r²SCAN run on Bi2PdZrO6 (C2) finished: mean Bader charge on bismuth atoms = 1.91 e, mean Bader charge on palladium atoms = 0.90 e, mean Bader charge on zirconium atoms = 2.65 e, mean Bader charge on oxygen atoms = -1.23 e
r²SCAN run on Y2Mg2Cu15 (R-3m, No. 166) finished: principal EFG component Vzz at the Y site = 1.63 ×10²¹ V/m², EFG asymmetry parameter η at the Y site = 0.00, principal EFG component Vzz at the Mg site = 1.30 ×10²¹ V/m², EFG asymmetry parameter η at the Mg site = 0.00, magnitude of the Mg quadrupole coupling constant = 6.25 MHz, maximum magnesium nuclear quadrupole resonance (NQR) frequency = 1.88 MHz